DFT results

r²SCAN+rVV10 with HSE06 band edges gives a Ru_Cd center in zinc-blende CdTe (F-43m) (remark: spin-orbit coupling matters here, and is left out; less sure for a partly filled d or f shell) a transition level above valence band (+2/+1) of 0.32 eV, a transition level below conduction band (+2/+1) of 1.25 eV, a transition level above valence band (+1/0) of 0.71 eV, a transition level below conduction band (+1/0) of 0.86 eV, a transition level above valence band (0/-1) of 1.08 eV and a transition level below conduction band (0/-1) of 0.49 eV. r²SCAN predicts that Zn_Ga-Ca_Ga in beta-Ga2O3 (energetically preferred configuration in each charge state) (remark: the pair may not be bound; its two charges lie on unlike sites or axes; not checked against measurements) has a transition level above valence band (-1/-2) of 0.85 eV, a pressure coefficient of the transition level's height above the valence band (-1/-2) of 6 meV/GPa and a pressure coefficient of the transition level's depth below the conduction band (-1/-2) of 39 meV/GPa. DD-RSH-CAM predicts that interstitial C in ZrO2 (P42/nmc) (remark: a lower state may be missing; this method missed its lab check) has a transition level above valence band (+4/-2) of 4.34 eV and a transition level below conduction band (+4/-2) of 2.30 eV. HSE06 predicts that N_O-Hf_Y in cubic Y2O3 (energetically preferred configuration in each charge state) (remark: its two charges lie on unlike sites or axes; not checked against measurements) has a transition level above valence band (0/-1) of 5.46 eV, a pressure coefficient of the transition level's height above the valence band (0/-1) of 22 meV/GPa and a pressure coefficient of the transition level's depth below the conduction band (0/-1) of 7 meV/GPa. HSE06 gives Ti_Hf-Al_Hf in HfO2 (Pca2_1) (energetically preferred configuration in each charge state) (remark: the pair may not be bound; its two charges lie on unlike sites or axes; not checked against measurements) a transition level above valence band (-1/-2) of 4.01 eV, a pressure coefficient of the transition level's height above the valence band (-1/-2) of 26 meV/GPa and a pressure coefficient of the transition level's depth below the conduction band (-1/-2) of -17 meV/GPa. HSE06 gives N_O-Cu_Zn in B4 ZnO (energetically preferred configuration in each charge state) (remark: not checked against measurements) a transition level above valence band (+2/0) of 0.83 eV, a pressure coefficient of the transition level's height above the valence band (+2/0) of -57 meV/GPa and a pressure coefficient of the transition level's depth below the conduction band (+2/0) of 73 meV/GPa. r²SCAN predicts that an isolated Co atom dissolved in sp²-bonded a-BN (average of the lowest-energy sites of the cells) (remark: not checked against measurements; the glass is a bond-switching model; the guest binds to a flaw of the glass in some cells) has a transition level above valence band (+1/-1) of 0.89 eV. HSE06 predicts that a substitutional vanadium impurity at the Zn site in Zn3MgSe4 (P-43m) (chemically ordered alloy) (remark: less sure for a partly filled d or f shell; the host's gap may be too narrow; this method missed its lab check) has a transition level above valence band (+1/0) of 1.42 eV and a transition level below conduction band (+1/0) of 1.22 eV. HSE06 gives a C_O center in tetragonal rutile SnO2 (spin magnetic moments of 0 and 1 μB in charge states +6 and +5, respectively) (remark: it has rearranged away from the named sites; the same atoms are lower as another defect; one charge is never the lowest (negative U); an unsure charge correction) a transition level above valence band (+6/+5) of 1.35 eV and a transition level below conduction band (+6/+5) of 1.51 eV. r²SCAN with HSE06 band edges predicts that Ir on Ba's site in tetragonal BaTiO3 (P4mm) (remark: the perfect host is probably unstable at 0 K; spin-orbit coupling matters here, and is left out; less sure for a partly filled d or f shell; a charge may not be stable; the host's gap is unsure) has a transition level above valence band (+4/+3) of 0.91 eV, a transition level below conduction band (+4/+3) of 2.40 eV, a transition level above valence band (+3/+2) of 1.21 eV, a transition level below conduction band (+3/+2) of 2.10 eV, a transition level above valence band (+2/+1) of 1.37 eV and a transition level below conduction band (+2/+1) of 1.94 eV. HISS predicts that a Ge_La center in A-La2O3 (spin magnetic moments of 0 and 1 μB in charge states +1 and 0, respectively) (remark: one charge is never the lowest (negative U); this method missed its lab check) has a transition level above valence band (+1/0) of 4.74 eV and a transition level below conduction band (+1/0) of 1.15 eV. HSE06 gives an Au_i center in zinc-blende BP (F-43m) (remark: a lower state may be missing; not converged with the cell's size; spin-orbit coupling matters here, and is left out; less sure for a partly filled d or f shell; a charge may not be stable; this method missed its lab check) a transition level above valence band (0/-1) of 1.59 eV and a transition level below conduction band (0/-1) of 0.37 eV.